Computed values

r2SCAN run on KNaCu6S4 (space group R-3m) finished: ε∞ (r2SCAN) = 6.09